DFT results

NaAuC2N2 in R-3, +1% biaxial strain in the (0001) plane, other dimensions held by SevenNet-l3i5 (machine-learned potential) -> energy relative to the unstrained cell 0.395 meV/atom, mean in-plane stress, positive in tension 0.338 GPa
Mg2CdZn3O6 in Cm, biaxially strained by +0.5% in the (001) plane by PBEsol -> energy relative to the unstrained cell 0.112 meV/atom, mean in-plane stress, positive in tension 0.473 GPa
ε-bismuth(III) oxide, biaxially strained by +0.5% in the (100) plane by PBEsol -> energy relative to the unstrained cell 0.159 meV/atom, mean in-plane stress, positive in tension 0.453 GPa
InGa2As3 in Imm2, +4.5% strain applied along the [001] axis by SevenNet-0 (machine-learned potential) -> energy relative to the unstrained cell 8.065 meV/atom, uniaxial stress, positive in tension 2.370 GPa
FePtNi in P3m1, +1% biaxial strain in the (0001) plane by EAM (force field) -> energy relative to the unstrained cell 2.374 meV/atom, mean in-plane stress, positive in tension 3.079 GPa
ZrTiO4 in Pmmm, -1% uniaxial strain along [001] by PET-MAD-S 1.6 (machine-learned potential) -> energy relative to the unstrained cell 1.436 meV/atom, uniaxial stress, positive in tension -3.943 GPa
PdPb4 in Ccce, -0.5% strain applied along the [010] axis by EAM (force field) -> energy relative to the unstrained cell 0.021 meV/atom, uniaxial stress, positive in tension -0.040 GPa
InGaAlP3 in Imm2, +2% biaxial strain in the (001) plane by GFN1-xTB (tight binding) -> energy relative to the unstrained cell 5.173 meV/atom, mean in-plane stress, positive in tension 1.752 GPa
ZrMoS4, nanosheet, in-plane εxx = εyy = +1% by PET-OMat-S (machine-learned potential) -> energy relative to the unstrained cell 2.628 meV/atom, mean in-plane stress, positive in tension 1.250 N/m
A15 V3As, biaxially strained by +1.5% in the (110) plane by PBEsol -> energy relative to the unstrained cell 6.477 meV/atom, mean in-plane stress, positive in tension 5.619 GPa
Hf3ZrO8 in I-42m, +3% biaxial strain in the (100) plane, other dimensions held by PET-MAD-S 1.6 (machine-learned potential) -> energy relative to the unstrained cell 25.22 meV/atom, mean in-plane stress, positive in tension 10.45 GPa
ordered Ga0.75Al0.25As in Pmm2, +2% equibiaxial strain in (100), other strain components zero by GFN1-xTB (tight binding) -> energy relative to the unstrained cell 6.847 meV/atom, mean in-plane stress, positive in tension 2.333 GPa
KLiSe in P4/nmm, [100] axis strained by +1.6%, remaining dimensions unchanged by r²SCAN+D3(BJ) -> energy relative to the unstrained cell 1.052 meV/atom, uniaxial stress, positive in tension 0.875 GPa
ordered Hg0.5Zn0.5Se in P3m1, [0001] axis strained by +2%, remaining dimensions unchanged by PBE -> energy relative to the unstrained cell 3.039 meV/atom, uniaxial stress, positive in tension 1.711 GPa
B1 indium nitride, biaxially strained by -1.5% in the (001) plane by MACE-MPA-0 (machine-learned potential) -> energy relative to the unstrained cell 5.620 meV/atom, mean in-plane stress, positive in tension -4.824 GPa
Sn2Sb2Se5 in Cm, -1% strain applied along the [100] axis by r2SCAN -> energy relative to the unstrained cell 0.476 meV/atom, uniaxial stress, positive in tension -0.508 GPa
CaBi2SnO6 in R-3, -0.75% biaxial strain in the (0001) plane by MACE-MPA-0+D3(BJ) (machine-learned potential) -> energy relative to the unstrained cell 1.198 meV/atom, mean in-plane stress, positive in tension -1.710 GPa
TaVO5 in P21/m, +2.4% biaxial strain in the (001) plane by PET-MAD-S 1.6 (machine-learned potential) -> energy relative to the unstrained cell 8.232 meV/atom, mean in-plane stress, positive in tension 4.065 GPa
Tl3SbS3 in R3m, +6.75% shear strain between [0001] and [1-100] by SevenNet-0 (machine-learned potential) -> energy relative to the unstrained cell 1.004 meV/atom, shear stress 0.160 GPa
TiCu in P-6m2, -2.4% equibiaxial strain in (0001), other strain components zero by MACE-MPA-0 (machine-learned potential) -> energy relative to the unstrained cell 16.30 meV/atom, mean in-plane stress, positive in tension -8.086 GPa
SnGe3S2Se2 in Pm, +2.4% biaxial strain in the (001) plane, other dimensions held by optB88-vdW -> energy relative to the unstrained cell 7.183 meV/atom, mean in-plane stress, positive in tension 1.804 GPa
ordered Mg0.25Cd0.25Zn0.5O in Pm, biaxially strained by +1% in the (100) plane by PBE -> energy relative to the unstrained cell 0.642 meV/atom, mean in-plane stress, positive in tension 0.803 GPa
K4CdP2 in R-3m, +0.8% strain applied along the [11-20] axis by PBEsol -> energy relative to the unstrained cell 0.179 meV/atom, uniaxial stress, positive in tension 0.204 GPa
ordered NbAs0.5P0.5 in Pc, +1.5% strain applied along the [010] axis by PBE -> energy relative to the unstrained cell 3.693 meV/atom, uniaxial stress, positive in tension 4.828 GPa